Calculated properties

Calculations on B₄Ca₂Rh₅ in Fmmm (r2SCAN-optimized geometry with lattice parameters a < b < c) with DFT (r2SCAN) yield an a-axis ρ₀λ figure of merit in the constant-mean-free-path approximation of 18.0 ×10⁻¹⁶ Ω m², a product of bulk resistivity and electron mean free path for current along b, with constant mean free path of 19.6 ×10⁻¹⁶ Ω m², a resistivity–mean free path product for transport along c, constant-λ approximation of 16.5 ×10⁻¹⁶ Ω m² and a ρ0λ from the directionally averaged conductivity in the constant-mean-free-path approximation of 17.9 ×10⁻¹⁶ Ω m².